{"compound": "MoIn2O5", "space_group": "No. 82", "method": "r²SCAN+U", "mass density [g/cm^3]": 6.81, "decomposition energy ΔE_d (compound minus competing phases) [meV atom⁻¹]": 75}